First-principles data

tetragonal F6GeLi2 (P42/mnm, No. 136); r2SCAN0; static permittivity 6.0
SrIn2P2 (P63/mmc); r2SCAN+rVV10; energy of formation -0.78 eV/atom
Cu3TeS2 (C2/m); HSE06; calculated band gap 0.00 eV
tetragonal Ag2AsKO4 (I-42m, No. 121); HSEsol; calculated least direct gap 2.66 eV; calculated band gap with spin-orbit coupling 1.75 eV; density 5.46 g/cm³; energy above competing phases -20 meV/atom
La2InSb4 (P-4m2); PBEsol; volume 29.7 Å³/atom
cubic Ag3TaTe4 (P-43m, No. 215), (310) facet; r2SCAN+rVV10 (remark: may be polar); surface energy 0.52 J/m2
hexagonal Ca3InN3 (P63/m, No. 176); r²SCAN; density 3.82 g/cm³; energy above competing phases 76 meV/atom; cohesive energy 4.02 eV/atom
hexagonal Cd6La2Sn3 (P-62m, No. 189); r²SCAN; energy of formation -0.41 eV/atom
delafossite AgO2Sc; G₀W₀@r2SCAN; calculated excess of the least direct gap over the band gap by G0W0, before the exciton 0.61 eV
trigonal In2O6Te (P321, No. 150); derived from first-order quasi-harmonic phonons in HSE06 (with r2SCAN's k-mesh correction); thermoelastic relaxation strength at 300 K by HSE06 4.30 parts per thousand
orthorhombic MnRaS2 (Cmcm, No. 63), (130) facet, spin polarization neglected; r2SCAN+rVV10; surface energy 0.60 J/m2
tetragonal AlCaO4Sm (I4mm, No. 107); HSE06 (remark: 4f levels left out); calculated band gap 4.84 eV
orthorhombic CaNi4O6 (Cmcm, No. 63); Meep, on r2SCAN; wire-grid extinction ratio at 193 nm 13.4 dB; wire-grid transmittance at 193 nm 35 %
trigonal AlCo3Mn2 (P-3m1, No. 164), (10-13) facet; r²SCAN; work function 4.46 eV
monoclinic AlGaSnTe (Cc, No. 9); r2SCAN+rVV10; density 4.78 g/cm³; energy above competing phases 66 meV/atom; cohesive energy 3.34 eV/atom
orthorhombic Ba2InO (Cmcm, No. 63); rev-vdW-DF2; energy of formation -1.53 eV/atom